{"compound": "As1 Cd1 P1 Si1", "space_group": "I212121", "system": "tin substitutional on silicon, 1 in 10", "method": "r²SCAN", "cell length a [angstrom]": 5.784, "length of lattice vector b [angstrom]": 5.861, "cell length c [angstrom]": 10.83, "⟨d⟩ from the doped site to its 4 NNs [angstrom]": 2.544, "volumetric strain based on volume per atom [%]": 1.809}
{"compound": "Ni2 Pt1 W1", "space_group": "I-4m2", "system": "neutral tungsten-on-nickel antisite (site 2 of 2), 36-atom cell, from the pure elements", "method": "HSE06", "remark": "doubtful: it includes the strain energy of another functional's geometry", "ΔEf [eV]": 1.33}
{"compound": "Fe2 Hf2 Zn1", "space_group": "P4/mbm", "method": "r²SCAN", "mean density of states in a window of roughly ±0.4 eV centred on EF [states/eV per atom]": 0.721, "spin polarization near EF [%]": -4.12, "largest atomic spin magnetic moment [μ_B]": 1.896}
{"compound": "Mo1 S1 Se9 Ta4", "space_group": "Cm", "system": "arsenic substitutional on selenium (site 9 of 9), 1 in 27", "method": "r²SCAN", "mean density of states in a window of roughly ±0.4 eV centred on EF [states/eV per atom]": 0.595}
{"compound": "scheelite-type potassium perrhenate", "system": "neutral rhenium vacancy defect, 24-atom cell", "method": "optB86b-vdW", "total magnetic moment per cell [μ_B]": 2.999, "largest atomic spin magnetic moment [μ_B]": 0.653}
{"compound": "Ba2Pd4SbBi3", "space_group": "C222", "system": "Cd substituting for Pd (site 2 of 3), 1 in 12", "method": "MS-B86bl", "remark": "doubtful: it includes the strain energy of another functional's geometry", "substitution energy [eV]": 0.43}
{"compound": "silver aluminum oxide (AgAlO2)", "space_group": "P63/mmc", "method": "TASK", "computed largest spacing between adjacent energy levels near the Fermi level [eV]": 2.390, "computed occupied-unoccupied gap [eV]": 2.390, "observed": "AgAlO2 (β, cristobalite type): band gap = 2.95 eV"}
{"compound": "Pt9 Ti2 Zn1", "space_group": "P4/mmm", "system": "neutral platinum vacancy defect (site 2 of 4), 24-atom cell, from the pure elements", "method": "mBEEF", "remark": "doubtful: it includes the strain energy of another functional's geometry", "ΔEf [eV]": 2.29}
{"compound": "scheelite zirconium germanate", "method": "HSE06", "G_Hill [GPa]": 99.55, "Hill-averaged Young's modulus [GPa]": 261.2, "c11 [GPa]": 429.7, "c12 [GPa]": 181.9, "c13 [GPa]": 141.0, "c33 [GPa]": 323.9}
{"compound": "chalcopyrite magnesium silicon arsenide", "space_group": "I-42d", "system": "copper substitutional on magnesium, 1 in 16", "method": "PBEsol", "remark": "doubtful: the moment doesn't fit the electron count, so bands are partly filled on this k-mesh", "total magnetic moment per cell [μ_B]": 0.749, "largest atomic spin magnetic moment [μ_B]": 0.136}
{"compound": "Cu1 Ga1 La1 Mg1", "space_group": "F-43m", "system": "neutral gallium vacancy defect, 32-atom cell, from the pure elements", "method": "PBEsol", "remark": "doubtful", "ΔEf [eV]": 1.12}
{"compound": "Au2 Pd1", "space_group": "R-3m", "system": "(10-11) slab, 3.7 Å film", "method": "HSE06", "computed band gap [eV]": 0.00}
{"compound": "Pb3 Se4 Sn1", "space_group": "I4/mmm", "system": "(1 0 0) slab, 6.1 Å film", "method": "r2SCAN+rVV10", "EA [eV]": 2.93}
{"compound": "Ti4Co3Pd", "space_group": "R-3m", "system": "(11-20) surface, 6.3 Å film", "method": "MACE-MPA-0 (machine-learned potential)", "surface energy σ [J m-2]": 1.72}
{"compound": "Ag1 Sr4", "space_group": "Fdd2", "method": "r²SCAN", "cell length a [angstrom]": 14.65, "length of lattice vector b [angstrom]": 15.36, "cell length c [angstrom]": 8.814, "mass density [g/cm³]": 3.069, "mean nearest-neighbour distance [angstrom]": 3.148, "shortest interatomic distance d_min [angstrom]": 3.140}
{"compound": "O4 Ta1 V1", "space_group": "P21/c", "system": "(0 1 0) slab, 4.7 Å film", "method": "r²SCAN", "magnetization M [Bohr magnetons per atom]": 0.33}